| Crystal | Case | Theory | Remark | Result |
|---|---|---|---|---|
| substitutional Ru on the Si sublattice at the (211) twin boundary in C11b WSi₂ | solute swapped for a Si atom 2.5 Å from the plane of the boundary, one per 0.85 nm² of boundary area | r²SCAN | not checked against measurements | segregation energy from a substitutional site in bulk WSi2 (negative if bound) -1.01 eV |
| cobalt substituted on an W site at the coincidence interface of tetragonal WSi₂(110) with Si-terminated 3C-polytype SiC(111) | one solute per 0.71 nm² of interface, lattice-matched at 4:9 surface cells with a 0.2° twist, mismatch strain of -1.7% and -2.5% taken up by SiC | RPBE | not checked against measurements; an idealized interface, with no sites tried inside the SiC | segregation energy from a substitutional site in bulk WSi2 (negative if bound) (most stable site) -1.68 eV |